formula & symmetry & system & theory & remark & result & experiment \\
\hline
stishovite (SiO$_2$) & P4$_2$/mnm, tetragonal & neutral Si monovacancy (V$_{Si}$), cell size N$_{atoms}$ = 24 & LDA & doubtful: the moment doesn't fit the electron count, so bands are partly filled on this k-mesh & net spin moment of the cell 2.719 μB; largest spin moment on one atom 0.432 μB & - \\
ZrO2 & P42/nmc & (100) surface, 9.1 Å film & r2SCAN & - & electron affinity 1.98 eV & ZrO2 (phase not stated): electron affinity 2.5 eV \\
IrRu$_3$O$_8$ & P2/m, monoclinic & - & LDA & - & bulk modulus 311 GPa & - \\
Pd$_2$LaGe$_2$(100) surface & I4/mmm, tetragonal & film thickness 6.6 Å & PBE & - & mean distance to the nearest neighbour 2.639 Å; distance between the film's outermost nuclei 4.676 Å; shortest distance between two atoms 2.459 Å & - \\